the TaNb3N4(1 0 0) surface [Imm2, #44] (5.9-Å-thick slab) was studied in PBEsol, where its workfunction equals 4.17 eV.
ZrTiSi2 [Pmn21] was studied in r2SCAN+D3(BJ), where its formation enthalpy equals -0.92 eV/atom.
Within PBE, ScAlO3 [R-3, #148] is found to have a static dielectric constant of 16.5.
WOSe [P-6m2, #187] was studied in LDA (remark: doubtful), where its C44 equals 12.83 GPa and its Poisson's ratio (Voigt–Reuss–Hill average) equals 0.346.
Hf3ZrN4 [Pm-3m, #221] was studied in SevenNet-l3i5 (machine-learned potential), where its formation enthalpy equals -1.77 eV/atom.
BiInAsSb [R3m] was studied in LDA, where its average DOS within approximately ±0.2 eV of the Fermi level equals 0.576 states/eV per atom.
Within LDA, ZrMo3Te8 [Pm, #6] is found to have an average DOS within approximately ±0.4 eV of the Fermi level of 0.512 states/eV per atom.
A neutral Sn vacancy defect (site 1 of 2) in Sn3GeSe8 [C2/m, #12] (supercell of 24 atoms) was studied in PBE+D3(BJ), where its average nearest-neighbor outward relaxation at the defect site equals -0.340 Å and its greatest distance moved by any host atom equals 0.851 Å.
A neutral Si antisite on the Ti site (site 3 of 3) in TaTi3Si3Ge [Pmm2, #25] (32-site supercell, all Δμ = 0 relative to the elemental phases) was studied in PBE, where its E_f equals 1.41 eV.
Within PBE, a neutral lattice vacancy in 2H-Si (supercell of 36 atoms) is found to have a theoretical energy of the lowest unoccupied state relative to the highest occupied state of 0.000 eV.
Within PBE, the hexagonal TaSi2(0001) surface (10.9-Å-thick slab) is found to have an average DOS within approximately ±0.2 eV of the Fermi level of 0.704 states/eV per atom.
Within SCAN, the Cd2HgSeTe2(11-20) surface [P3m1, #156] (9.0-Å-thick slab) is found to have a theoretical direct gap E_g,dir of 1.182 eV.
A two-dimensional (2D) nanosheet of SnGeSe2 was studied in PBEsol (remark: doubtful), where its ionization potential equals 4.18 eV.
the HfZrO4(0 1 0) surface [P2_1/m, #11] (3.6-Å-thick slab) was studied in PBE, where its ionization potential equals 6.24 eV.
The (0001) surface of La3Sc [P63/mmc] (8.5 Å film) was studied in LDA, where its workfunction equals 3.40 eV.
A C dopant on a N site (site 1 of 2) in beta-Si3N4 (1 of 24 replaced) was studied in revPBE+D3, where its M_tot per cell equals 1 Bohr magnetons and its largest local magnetic moment (spin contribution) equals 0.677 Bohr magnetons.
A two-dimensional (2D) nanosheet of WSeTe [P-3m1, #164] (3 ML) was studied in r2SCAN+D3(BJ), where its cleaving energy equals 0.49 J/m2.
Sc9Al9S2N16 [Cm, #8] (middle pair) was studied in HSE06, where its theoretical largest energy gap near the Fermi level equals 3.058 eV and its theoretical energy of the lowest unoccupied state relative to the highest occupied state equals 0.272 eV.
Within PBE, Al4As3Sb [Amm2] (remark: doubtful) is found to have a static dielectric constant of 12.5.
Within PBEsol, a neutral La vacancy defect in CaCu5-type LaNi5 (36-atom supercell, La-rich conditions) is found to have an E_f of 4.88 eV.
Within PBE+D3(BJ), a slab cut parallel to the (10-10) plane of ZnSe (≈10 Å thick, Se → Te substitution at the outermost Se sites) is found to have an ionization potential of 4.93 eV.
Within r2SCAN, Sc2InGa3Al6P12 [P1, #1] (remark: doubtful: it includes the strain energy of another functional's geometry) is found to have an excess enthalpy over a mechanical mixture of Pm InGaAl2P4 and Pm ScGaAl2P4 of 0.207 meV per atom.
the InAlSbBi(11-20) surface [R3m, #160] (6.9-Å-thick slab) was studied in HSE06, where its electron affinity equals 4.34 eV.
A (110) film of MnCoPtNi (about 8 Å thick (on the ordered crystal's own axes), with Cu for the outermost Mn) was studied in AM05, where its net magnetic moment μ equals 1.10 Bohr magnetons per atom.
An Ag dopant on a Si site in HfSiO4 [F-43m, #216] (1 of 4 replaced) was studied in PBE, where its M_tot per cell equals 1 Bohr magnetons and its largest local magnetic moment (spin contribution) equals 0.229 Bohr magnetons.
Within PET-OMAD-S (machine-learned potential), the α-CV2(0 1 0) surface (11.4-Å-thick slab) is found to have an E_surf of 3.47 J/m2.
Cd2HgZn2Se5 [Cm, #8] was studied in PET-OMAD-S (machine-learned potential), where its formation enthalpy equals -0.52 eV/atom.
Within rev-vdW-DF2, Se3S [Im-3m, #229] is found to have a theoretical E_gap of 0.00 eV.
the cubic KBH4(1 1 0) surface [F-43m, #216] (9.4-Å-thick slab) was studied in PBE (remark: doubtful), where its film thickness t from the outermost nuclear positions equals 8.982 Å.
A two-dimensional (2D) nanosheet of SnO [Pmn2_1, #31] (number of layers: 1) was studied in rev-vdW-DF2, where its cleaving energy equals 0.30 J/m2.
Within PBE+D3(BJ), a two-dimensional (2D) nanosheet of SO6I2 [C2/c, #15] (number of layers: 1) is found to have an ionization potential of 7.39 eV.
Within PBEsol, a P dopant on a C site (next to 6 Ta) in TaNbCN [P3m1, #156] (1 of 8 replaced) is found to have a substitution energy of 2.59 eV.